{"compound": "ordered Ba0.5Sr0.5TiO3", "space_group": "P4mm, No. 99", "system": "+3% biaxial strain in the (001) plane, other dimensions held", "method": "GGA-PBEsol", "mean nearest-neighbour distance [Å]": 2.103, "minimum first-shell distance around Sr [Å]": 2.723, "distance from Sr to its farthest first-shell neighbor [Å]": 2.863}